Calculated properties

Task: estimate the r2SCAN meta-GGA result for Cs<sub>3</sub>ScTa<sub>2</sub>O<sub>8</sub> (P-3m1, #164).
Answer: splitting of the top two valence bands 0.00 eV

Q: What does r2SCAN meta-GGA give for La6MgCo2 (C2/m)?
A: The nearest-neighbour bond length d(La–Co) is 2.31 Å and the nearest-neighbour bond length d(La–Mg) is 3.45 Å.

Task: estimate the HSE06 hybrid DFT result for terbium(III) sulfide (Pnma, #62) (remark: 4f levels left out).
Answer: calculated direct gap E<sub>g</sub>^dir 1.51 eV

Task: estimate the r2SCAN meta-GGA result for La<sub>2</sub>RhIn (Cmcm, #63).
Answer: interband contribution to ε<sub>2</sub> at 0.5 eV 60, interband contribution to ε<sub>2</sub> at 0.75 eV 42, interband contribution to ε<sub>2</sub> at 1 eV 31, interband contribution to ε<sub>2</sub> at 1.25 eV 22, interband contribution to ε<sub>2</sub> at 1.5 eV 17 and interband contribution to ε<sub>2</sub> at 2 eV 16